Computed values

When the reaction MoCl5 → MoCl4* + Cl* at a full inhibitor layer of pinacolborane (bound by HBpin + H* → BC6H12O2* + H2; 2.7 per nm²), less one molecule per cell, on amorphous Al2O3 with 7.2 OH per nm² (1.11 nm² cell, gas at 10 Pa) is calculated with transition-state theory on rev-vdW-DF2//r2SCAN+rVV10 (remark: not checked against measurements; from a constrained structure, not a true saddle; one patch of a glass that a learned potential made; the product can fall back, so it assumes a further step that takes 1 s; the slab has a lower form; with estimated vibrations), the log10 of the net rate per site in s⁻¹ at 250 °C, ignoring competing reactions is -9.4, the log10 of the net rate per site in s⁻¹ at 400 °C, ignoring competing reactions is -10.4 and the log10 of the net rate per site in s⁻¹ at 550 °C, ignoring competing reactions is -11.0.